DFT results

ordered Sn0.5Ge0.5Se in Pmc2_1, #26, +0.75% equibiaxial strain in (001) by rev-vdW-DF2 => m_e* 0.25 m_0
κ-AlCo3C in Pm-3m, on the lattice of MgCo3C by GGA-PBE (remark: doubtful) => D(E) averaged from about 0.2 eV below to about 0.2 eV above E_F 0.577 states/eV per atom
PdNi2 in I4/mmm, spins alternating (110) planes by GGA-PBE => theoretical density 9.969 g/cm^3, average nearest-neighbor distance ⟨d_NN⟩ 2.504 Å
MgFeO2 in P4/mmm by SevenNet-l3i5 (machine-learned potential) => elastic constant C11 255.7 GPa, elastic constant C12 158.0 GPa, elastic constant C13 -6.94 GPa, elastic constant C33 217.8 GPa, elastic constant C44 -13.66 GPa
Pd4Co2Si3 in Amm2, #38, spin-unpolarized by GGA-PBE => D(E) averaged from about 0.2 eV below to about 0.2 eV above E_F 0.683 states/eV per atom, total energy with respect to the ferromagnetically initialised solution 11.20 meV per Co atom
ScRuNi2O6 in R3, #146 by GGA-PBE (remark: not the ground state; doubtful: the result may have an error that comes from the set-up or the analysis) => average Ni-site bond length (first coordination sphere) 2.029 Å
PtS in P4_2/mmc, #131 by HSE06 => calculated VBM–CBM gap 1.73 eV [experimental value: optical gap = 0.8 eV (tetragonal, B17, polycrystal)]
Ta3V7Ge6 in P-62m, #189 by r²SCAN => calculated VBM–CBM gap 0.00 eV
Pb4Sb2S5Te2 in R-3m, #166 by rev-vdW-DF2 (remark: doubtful: the gap is so narrow that the bands may be inverted) => m_e* 0.09 m_0
GaAl2BN4 in P3m1, #156, at 6 GPa by GGA-PBEsol => calculated VBM–CBM gap 3.57 eV
GaAl3P2As2 in Pm, #6, uniaxial [001] strain of +2.4% by GGA-PBEsol (remark: doubtful) => m_e* 0.28 m_0
LaBiGa2O6 in P4/mmm, #123, at 6 GPa by GGA-PBE => cell volume per atom 11.6 Å3/atom